{"compound": "gaseous As(NHMe)3", "system": "name: tris(methylamino)arsine", "method": "binary-encounter-Bethe (BEB) theory on Hartree-Fock orbitals with an ωB97M-V threshold", "remark": "not checked against measurements", "peak position of the electron-impact ionization cross section [eV]": 74}
{"compound": "gaseous SbH2(NEt2)", "system": "name: (diethylamido)dihydridoantimony", "method": "binary-encounter-Bethe (BEB) theory on G0W0 levels//ωB97X-D3(BJ)", "remark": "not checked against measurements", "peak position of the electron-impact ionization cross section [eV]": 68}
{"compound": "gaseous IF3", "system": "name: iodine trifluoride", "method": "binary-encounter-Bethe (BEB) theory on G0W0 levels//ωB97X-D3(BJ)", "remark": "not checked against measurements", "peak position of the electron-impact ionization cross section [eV]": 100}
{"compound": "gaseous SiF3O", "system": "name: trifluorosiloxy radical", "method": "binary-encounter-Bethe (BEB) theory on G0W0 levels//ωB97X-D3(BJ)", "remark": "not checked against measurements", "peak position of the electron-impact ionization cross section [eV]": 114}
{"compound": "gaseous BMeCl", "system": "name: chloro(methyl)boron", "method": "binary-encounter-Bethe (BEB) theory on G0W0 levels//ωB97X-D3(BJ)", "remark": "not checked against measurements", "peak position of the electron-impact ionization cross section [eV]": 68}
{"compound": "gaseous Zn(iBu)", "system": "name: isobutylzinc", "method": "binary-encounter-Bethe (BEB) theory on G0W0 levels//ωB97X-D3(BJ)", "remark": "not checked against measurements", "peak position of the electron-impact ionization cross section [eV]": 74}
{"compound": "gaseous InMe(PH3)", "system": "name: methyl(phosphine)indium", "method": "binary-encounter-Bethe (BEB) theory on G0W0 levels//ωB97X-D3(BJ)", "remark": "not checked against measurements", "peak position of the electron-impact ionization cross section [eV]": 63}
{"compound": "gaseous Al(dmae)", "system": "name: (2-dimethylaminoethoxo)aluminium", "method": "binary-encounter-Bethe (BEB) theory on G0W0 levels//ωB97X-D3(BJ)", "remark": "not checked against measurements", "peak position of the electron-impact ionization cross section [eV]": 70}
{"compound": "gaseous SiPh(OMe)2", "system": "name: dimethoxo(phenyl)silicon", "method": "binary-encounter-Bethe (BEB) theory on G0W0 levels//ωB97X-D3(BJ)", "remark": "not checked against measurements", "peak position of the electron-impact ionization cross section [eV]": 74}
{"compound": "gaseous AsHMe2", "system": "name: dimethylarsine", "method": "binary-encounter-Bethe (BEB) theory on G0W0 levels//ωB97X-D3(BJ)", "remark": "not checked against measurements", "peak position of the electron-impact ionization cross section [eV]": 64}
{"compound": "gaseous SnMe3(OAc)", "system": "name: (acetato)trimethyltin", "method": "binary-encounter-Bethe (BEB) theory on G0W0 levels//ωB97X-D3(BJ)", "remark": "not checked against measurements", "peak position of the electron-impact ionization cross section [eV]": 75}
{"compound": "gaseous B(OiPr)2", "system": "name: diisopropoxoboron", "method": "binary-encounter-Bethe (BEB) theory on G0W0 levels//ωB97X-D3(BJ)", "remark": "not checked against measurements", "peak position of the electron-impact ionization cross section [eV]": 78}
{"compound": "gaseous SiHMe2", "system": "name: hydridodimethylsilicon", "method": "binary-encounter-Bethe (BEB) theory on G0W0 levels//ωB97X-D3(BJ)", "remark": "not checked against measurements", "peak position of the electron-impact ionization cross section [eV]": 64}
{"compound": "gaseous GeFI2", "system": "name: fluorodiiodogermyl radical", "method": "binary-encounter-Bethe (BEB) theory on G0W0 levels//ωB97X-D3(BJ)", "remark": "not checked against measurements", "peak position of the electron-impact ionization cross section [eV]": 60}
{"compound": "gaseous BrO2", "system": "name: bromine dioxide", "method": "binary-encounter-Bethe (BEB) theory on G0W0 levels//ωB97X-D3(BJ)", "remark": "not checked against measurements", "peak position of the electron-impact ionization cross section [eV]": 87}
{"compound": "gaseous ZnEtBr", "system": "name: bromo(ethyl)zinc", "method": "binary-encounter-Bethe (BEB) theory on G0W0 levels//ωB97X-D3(BJ)", "remark": "not checked against measurements", "peak position of the electron-impact ionization cross section [eV]": 72}
{"compound": "gaseous MgCp2(NH3)", "system": "name: amminebis(cyclopentadienyl)magnesium", "method": "binary-encounter-Bethe (BEB) theory on G0W0 levels//ωB97X-D3(BJ)", "remark": "not checked against measurements", "peak position of the electron-impact ionization cross section [eV]": 68}
{"compound": "gaseous SrH2", "system": "name: strontium dihydride", "method": "binary-encounter-Bethe (BEB) theory on G0W0 levels//ωB97X-D3(BJ)", "remark": "not checked against measurements", "peak position of the electron-impact ionization cross section [eV]": 36}
{"compound": "gaseous AlH2Cl", "system": "name: chlorodihydridoaluminium", "method": "binary-encounter-Bethe (BEB) theory on G0W0 levels//ωB97X-D3(BJ)", "remark": "not checked against measurements", "peak position of the electron-impact ionization cross section [eV]": 62}
{"compound": "gaseous BMe(NMe3)", "system": "name: methyl(trimethylamine)boron", "method": "binary-encounter-Bethe (BEB) theory on G0W0 levels//ωB97X-D3(BJ)", "remark": "not checked against measurements", "peak position of the electron-impact ionization cross section [eV]": 68}
{"compound": "gaseous CHClBrI", "system": "name: bromochloroiodomethane", "method": "binary-encounter-Bethe (BEB) theory on G0W0 levels//ωB97X-D3(BJ)", "remark": "not checked against measurements", "peak position of the electron-impact ionization cross section [eV]": 62}
{"compound": "gaseous SiPhF2", "system": "name: difluoro(phenyl)silicon", "method": "binary-encounter-Bethe (BEB) theory on G0W0 levels//ωB97X-D3(BJ)", "remark": "not checked against measurements", "peak position of the electron-impact ionization cross section [eV]": 80}
{"compound": "gaseous GeH2(C2H4)", "system": "name: (ethylene)dihydridogermanium", "method": "binary-encounter-Bethe (BEB) theory on G0W0 levels//ωB97X-D3(BJ)", "remark": "not checked against measurements", "peak position of the electron-impact ionization cross section [eV]": 60}
{"compound": "gaseous SiMe(SiH3)", "system": "name: methyl(silyl)silicon", "method": "binary-encounter-Bethe (BEB) theory on G0W0 levels//ωB97X-D3(BJ)", "remark": "not checked against measurements", "peak position of the electron-impact ionization cross section [eV]": 57}